Calculated properties

## Gd₂AgTl (Fm3̄m, #225)
r2SCAN meta-GGA results
shear modulus: 27 GPa
Young's modulus: 71 GPa

## Th3TlC2 (P63/mmc)
r2SCAN meta-GGA results
shear modulus: 36 GPa
Young's modulus: 95 GPa

## ScRu₂ (P6₃/mmc, #194)
r2SCAN meta-GGA results
shear modulus: 51.2 GPa
Young's modulus: 142 GPa

## Cs₂AgAlF₆ (R3̄m, #166)
r2SCAN meta-GGA results
shear modulus: 11 GPa
Young's modulus: 30 GPa